First-principles data

compound  case  functional  remark  result
BuNH2 adsorbed on dried amorphous SiO2, with strained, exposed Si and 1.4 free OH per nm²  molecular adsorption, coverage 0.69 nm⁻²  ωB97M-V//r2SCAN+rVV10  the same calculation in r2SCAN+rVV10 missed its lab check; one small patch, and a learned potential made the glass; the surface is metastable, as it has a lower form  E$_{ad}$ (negative values indicate attraction to the surface) -2.13 eV
SiMe3F adsorbed on bare Si(100), with buckled dimers (p(2×2))  coverage 0.85 per nm², intact  r2SCAN+rVV10  this method missed its lab check; at best metastable, as a reacted form is lower in r2SCAN+rVV10  E$_{ad}$ (negative values indicate attraction to the surface) -0.66 eV
InCl$_3$/α-Al$_2$O$_3$(0001) adsorption system, bare surface  molecular adsorption, coverage 0.73 nm⁻²  RPBE-D3//r2SCAN+rVV10  not checked against measurements; counts from the monomer, though the vapour can be largely dimers  E$_{ad}$ (negative values indicate attraction to the surface) -4.17 eV
HNMe2 adsorbed on chlorinated monoclinic HfO2(-111), with 2.3 terminal Cl and 6.9 bridging Cl per nm²  coverage 0.76 per nm², intact  rev-vdW-DF2//r2SCAN+rVV10  not checked against measurements  E$_{ad}$ (negative values indicate attraction to the surface) -0.50 eV
SiI$_3$N(CH$_3$)$_2$ adspecies on the Si termination of NbSi$_2$(10$\bar{1}$2)  -  r2SCAN+rVV10//rev-vdW-DF2  the same calculation in rev-vdW-DF2 missed its lab check  adsorption energy, with more negative values meaning stronger binding -1.03 eV; E$_f$ vs. CH$_4$(g), NH$_3$(g), SiH$_4$(g), HI(g) and H$_2$(g) -1.56 eV
Ru(acac)3 adsorbed on bare Mo(110)  coverage 0.65 per nm², intact  rev-vdW-DF2  the same calculation in r2SCAN+rVV10 missed its lab check; partly dissociated, with a bond stretched by over 18%; at best metastable, as a reacted form is lower in r2SCAN+rVV10  E$_{ad}$ (negative values indicate attraction to the surface) -6.06 eV
dmbd adsorbed on Ru(10-11)  dmbd: 2,3-dimethylbutadiene  rev-vdW-DF2  this method missed its lab check  adsorption energy, with more negative values meaning stronger binding -2.74 eV; formation energy referenced to gas-phase CH$_4$ and H$_2$ 3.06 eV
W(CO)6 adsorbed on amorphous Si3N4 with 4.3 NH2 and 4.3 NH per nm²  coverage 0.86 per nm², intact  rev-vdW-DF2//r2SCAN+rVV10  not checked against measurements; one small patch, and a learned potential made the glass; the surface is metastable, as it has a lower form; at best metastable, as a reacted form is lower in r2SCAN+rVV10  E$_{ad}$ (negative values indicate attraction to the surface) -0.47 eV
Rh(211) with adsorbed cyclo-CH(CH$_3$)CH$_2$CH$_2$CH$_2$CH$_2$  -  RPBE//rev-vdW-DF2  the same calculation in rev-vdW-DF2 missed its lab check  adsorption energy, with more negative values meaning stronger binding 0.34 eV; formation energy referenced to gas-phase CH$_4$ and H$_2$ 5.19 eV
TiF$_4$ adsorbed on the clean m-ZrO$_2$($\bar{1}$11) surface  molecular adsorption, coverage 0.75 nm⁻²  RPBE-D3//r2SCAN+rVV10  not checked against measurements  E$_{ad}$ (negative values indicate attraction to the surface) -1.70 eV
TiCl$_4$ adsorbate on TiN(111) capped with a saturated NH layer in place of the next N layer  molecular adsorption, coverage 1.08 nm⁻²  r2SCAN+rVV10  not checked against measurements; an idealized termination  E$_{ad}$ (negative values indicate attraction to the surface) -1.14 eV
SiCl$_3$N(C(CH$_3$)(NCH$_3$))(CH$_3$) on Si-terminated NiSi$_2$(111)  -  RPBE//rev-vdW-DF2  the same calculation in rev-vdW-DF2 missed its lab check; a lower, chelated state may have been missed  adsorption energy, with more negative values meaning stronger binding 0.90 eV; E$_f$ vs. CH$_4$(g), NH$_3$(g), SiH$_4$(g), HCl(g) and H$_2$(g) 3.84 eV
SiH$_2$F$_2$ adsorbate on Ru/Si-terminated RuSi(110) in the CsCl structure  -  RPBE//rev-vdW-DF2  the same calculation in rev-vdW-DF2 missed its lab check; some starts fell apart, so it may be short-lived  adsorption energy, with more negative values meaning stronger binding -0.94 eV; formation energy taking HF(g), SiH$_4$(g) and H$_2$(g) as reference states -3.16 eV
AlCl3 on the bare silver (111) surface  not dissociated, surface concentration 0.87E14 cm-2  r2SCAN+rVV10  this method missed its lab check; counts from the monomer, though the vapour can be largely dimers  E$_{ad}$ (negative values indicate attraction to the surface) -1.37 eV
Al(N(CH3)2)2(EtCp) adsorbed on Al-terminated RuAl(100)  -  rev-vdW-DF2  this method missed its lab check  adsorption energy, with more negative values meaning stronger binding -3.29 eV; ΔE$_{form}$ (ref. Al(s), CH$_4$(g), NH$_3$(g), H$_2$(g)) 7.03 eV
NH adsorption complex on clean Ir(111)  molecular adsorption, coverage 0.98 nm⁻²  rev-vdW-DF2  the same calculation in r2SCAN+rVV10 missed its lab check  E$_{ad}$ (negative values indicate attraction to the surface) -4.70 eV